Relaxed structures from a DFT study of the aqueous equilibrium [B(C2H3O2)(OH)2] + C2H4O2 ⇌ [B(C2H3O2)2(OH)(H2O)]; ligand, in any protonation state: acetate

They can include metastable forms and fragments. Learned potentials proposed many of the starting structures.

A dissolved species (1 B, 4 C, 9 H and 6 O atoms, singlet), relaxed in B3LYP-D4 in a continuum of water:
20
pbc="F F F"
B -0.522 0.779 -0.819
O -1.464 -0.33 -0.582
C -1.869 -0.72 0.618
C -2.716 -1.957 0.594
O -1.572 -0.115 1.646
H -3.548 -1.823 -0.115
H -2.107 -2.799 0.228
H -3.1 -2.183 1.595
O 0.914 0.055 -0.481
C 1.911 0.637 0.024
C 3.223 -0.053 0.111
O 1.843 1.854 0.46
H 3.749 0.242 1.029
H 3.09 -1.14 0.055
H 3.829 0.278 -0.75
O -0.475 1.17 -2.168
O -0.657 1.914 0.05
H 0.874 2.164 0.366
H -0.402 0.42 -2.775
H -0.999 1.607 0.912

A dissolved species (1 B, 4 C, 9 H and 6 O atoms, singlet), relaxed in B3LYP-D4 in a continuum of water:
20
pbc="F F F"
B -0.121 -0.737 -0.835
O -0.003 -0.881 0.653
C 1.083 -1.2 1.321
C 0.865 -1.43 2.784
O 2.193 -1.298 0.779
H 0.383 -0.544 3.224
H 0.173 -2.277 2.913
H 1.814 -1.638 3.29
O -1.064 0.363 -1.098
C -0.765 1.649 -1.126
C -1.955 2.554 -1.178
O 0.401 2.058 -1.12
H -2.551 2.413 -0.262
H -2.592 2.27 -2.03
H -1.642 3.6 -1.267
O 1.276 -0.318 -1.37
O -0.599 -1.895 -1.468
H -0.128 -2.698 -1.202
H 1.291 0.689 -1.314
H 1.94 -0.679 -0.696

A dissolved species (1 B, 4 C, 7 H and 5 O atoms, singlet), relaxed in B3LYP-D4 in a continuum of water:
17
pbc="F F F"
B -0.195 0.484 -0.291
O 1.16 0.193 -0.328
C 2.1 0.727 -1.152
C 3.484 0.528 -0.624
O 1.811 1.267 -2.197
H 3.57 1.026 0.355
H 4.224 0.933 -1.323
H 3.66 -0.547 -0.459
O -0.92 -0.489 0.405
C -2.252 -0.437 0.646
C -2.746 -1.626 1.4
O -2.938 0.497 0.271
H -2.204 -1.696 2.356
H -2.515 -2.538 0.827
H -3.824 -1.548 1.576
O -0.726 1.597 -0.82
H -1.689 1.63 -0.641

A dissolved species (1 B, 4 C, 9 H and 6 O atoms, singlet), relaxed in B3LYP-D4 in a continuum of water:
20
pbc="F F F"
B -0.162 -0.603 -0.755
O 0.311 -0.715 0.636
C 1.084 -1.71 1.053
C 1.481 -1.59 2.495
O 1.427 -2.632 0.32
H 2.019 -0.64 2.647
H 0.576 -1.556 3.121
H 2.114 -2.433 2.794
O -1.183 0.467 -0.773
C -0.924 1.759 -0.744
C -2.123 2.625 -0.525
O 0.219 2.209 -0.895
H -2.542 2.405 0.47
H -2.896 2.375 -1.268
H -1.854 3.685 -0.594
O 1.105 -0.069 -1.54
O -0.675 -1.748 -1.373
H -0.12 -2.518 -1.166
H 1.056 -0.246 -2.497
H 1.085 0.936 -1.405

A dissolved species with 12 outer waters (1 B, 4 C, 33 H and 18 O atoms, singlet), relaxed in B3LYP-D4 in a continuum of water:
56
pbc="F F F"
B -0.032 -1.286 -1.154
O -0.769 -2.203 -0.257
C -0.355 -2.565 0.94
C -1.378 -3.328 1.729
O 0.763 -2.281 1.369
H -2.166 -2.623 2.038
H -1.849 -4.097 1.102
H -0.926 -3.779 2.62
O 1.369 -1.959 -1.446
C 2.505 -1.56 -1.045
C 3.705 -2.391 -1.312
O 2.647 -0.462 -0.393
H 4.61 -1.771 -1.326
H 3.788 -3.118 -0.486
H 3.581 -2.947 -2.25
O -0.736 -1.264 -2.381
O 0.242 0.001 -0.53
H 1.686 -0.058 -0.284
H -0.25 -0.799 -3.103
H -0.341 0.204 0.261
O 2.596 1.408 -3.262
H 1.934 1.872 -2.688
H 3.132 0.885 -2.645
O -3.302 -0.403 -2.153
H -2.371 -0.726 -2.269
H -3.855 -1.062 -2.599
O -1.356 0.594 1.471
H -2.256 0.292 1.183
H -1.188 0.185 2.361
O 1.117 -2.182 4.082
H 1.07 -2.304 3.104
H 2.001 -1.822 4.249
O -0.886 -0.241 4.009
H -0.536 0.625 4.321
H -0.145 -0.883 4.103
O 0.595 -0.033 -4.433
H 1.409 0.409 -4.08
H 0.887 -0.595 -5.166
O 0.749 4.251 0.227
H 0.161 3.889 0.936
H 1.636 4.262 0.617
O -1.118 2.213 -4.063
H -0.629 2.424 -3.237
H -0.648 1.418 -4.384
O 0.526 2.427 -1.813
H 0.629 3.097 -1.094
H 0.351 1.573 -1.356
O -0.942 3.18 2.11
H -1.78 3.665 2.149
H -1.18 2.259 1.815
O -0.004 2.343 4.593
H -0.489 2.784 5.307
H -0.35 2.745 3.761
O -3.746 -0.279 0.533
H -4.475 0.344 0.669
H -3.628 -0.329 -0.451

A dissolved species with 12 outer waters (1 B, 4 C, 33 H and 18 O atoms, singlet), relaxed in B3LYP-D4 in a continuum of water:
56
pbc="F F F"
B -1.852 -0.412 0.721
O -1.052 -0.192 1.963
C 0.046 -0.874 2.206
C 0.861 -0.373 3.358
O 0.387 -1.834 1.508
H 1.454 -1.188 3.791
H 1.551 0.392 2.965
H 0.227 0.102 4.118
O -3.129 0.309 0.868
C -3.275 1.607 1.043
C -4.713 2.037 1.112
O -2.334 2.391 1.137
H -5.213 1.502 1.935
H -5.224 1.751 0.18
H -4.788 3.119 1.266
O -1.071 0.144 -0.434
O -2.203 -1.781 0.477
H -1.415 -2.339 0.596
H -0.783 -0.533 -1.161
H -0.269 0.774 -0.257
O 0.194 2.918 2.171
H 0.255 3.885 2.173
H -0.732 2.723 1.912
O 3.173 -0.481 -2.99
H 3.277 -0.051 -2.111
H 2.859 -1.384 -2.751
O 5.349 1.829 0.759
H 5.395 1.77 1.727
H 6.219 1.521 0.457
O 0.272 2.748 -2.613
H 0.495 2.457 -1.697
H -0.665 2.991 -2.575
O 0.909 1.691 -0.142
H 0.819 2.183 0.711
H 1.787 1.221 -0.142
O 0.71 0.344 -3.971
H 1.627 0.12 -3.676
H 0.519 1.21 -3.54
O 2.043 -2.859 -2.019
H 2.351 -2.719 -1.097
H 1.142 -2.468 -2.048
O 2.903 -2.179 0.58
H 2.051 -2.14 1.076
H 3.519 -2.68 1.135
O -2.908 -2.504 -2.133
H -2.799 -2.227 -1.194
H -3.635 -1.961 -2.474
O -0.373 -1.447 -2.281
H -1.243 -1.846 -2.518
H -0.09 -0.827 -3.008
O 3.249 0.402 -0.325
H 4.015 0.868 0.083
H 3.219 -0.497 0.078
O -4.4 -2.748 1.885
H -3.624 -2.396 1.392
H -5.083 -2.071 1.773
